Simulation summary

monoclinic hafnia, Hf-site Ta adjacent to Hf-site La, charge +1, spin 1/2, about C1 symmetry, nucleus: Ta with 7 O at 1.89 to 2.23 Å, part of the defect, 3.91 Å from the atom with the most spin by HSE06 (remark: transition-metal guests' couplings missed their lab check; the isotropic part lacks core polarization; in a test radical the isotropic part was over 25% off the all-electron value) => axial component b of the ¹⁸¹Ta hyperfine tensor (A∥ = A_iso + 2b) 0.10 MHz